At the SevenNet-0 (machine-learned potential) level, Mg2Sn2SiGeO10 (Cm, no. 8) (remark: doubtful: the cell and its end members may not have kept one structure) shows a MgSnGeO5–MgSnSiO5 mixing energy (Amm2 endmembers as reference) of 0.754 meV atom⁻¹.